GGA-PBEsol predicts that V2WRe2 in R-3m (remark: without LO-TO splitting) has a highest phonon wavenumber at q = 0 (without LO–TO splitting) of 295 cm⁻¹.

MACE-MPA-0 (machine-learned potential) gives ordered Nb0.75Ta0.25O2 in Pmmm (remark: without LO-TO splitting) a highest phonon wavenumber at q = 0 (without LO–TO splitting) of 607 cm⁻¹.